First-principles data

W6Ag(110) (space group C2/m), thickness t = 8.1 Å by PBEsol -> γ_surf 3.51 J/m2
Pd3In(10-10) (space group P63/mmc), thickness t = 9.8 Å by HSE06 (remark: doubtful: it includes the strain energy of another functional's geometry) -> γ_surf 1.18 J/m2
Co2CuAl3 (space group P4/mmm), (101) surface, 5.4 Å film by PBEsol+SOC -> γ_surf 2.51 J/m2
MgY5Sc4(110) (space group P4/mmm), thickness t = 7.3 Å by MACE-MPA-0 (machine-learned potential) -> γ_surf 0.89 J/m2
Hf4TaN4(100) (space group I4/m), thickness t = 14.0 Å by PBEsol -> γ_surf 2.42 J/m2
NbCr(110) (space group Pm-3m), thickness t = 6.5 Å by r²SCAN -> γ_surf 2.27 J/m2
Ba4P2O(110) (space group Cmce), thickness t = 6.5 Å by HSE06 -> γ_surf 0.45 J/m2
Ti3TaC2N2(11-20) (space group R-3m), thickness t = 4.6 Å by SevenNet-l3i5 (machine-learned potential) -> γ_surf 2.99 J/m2
BaRh2Zn(11-20) (space group R3m), thickness t = 4.4 Å by rev-vdW-DF2 (remark: doubtful: it includes the strain energy of another functional's geometry) -> γ_surf 1.27 J/m2
Sc2PBi(11-20) (space group R3m), thickness t = 3.7 Å by PET-OMAD-S (machine-learned potential) -> γ_surf 0.97 J/m2
Pd5Au(010) (space group Cmmm), thickness t = 11.7 Å by HSE06 (remark: doubtful: it includes the strain energy of another functional's geometry) -> γ_surf 1.51 J/m2
W2B3(100) (space group Imm2), thickness t = 9.1 Å by r²SCAN -> γ_surf 3.48 J/m2